First-principles data

decomposition of surface-bound CH3OH to surface-bound CH3O and H on Mo(110) with 1.7 coadsorbed C6H6 per nm², in-plane cell area 1.75 nm²
functional: r2SCAN+rVV10//rev-vdW-DF2
remark: not checked against measurements
reaction energy E_rxn, non-interacting separate adsorbates: -1.67 eV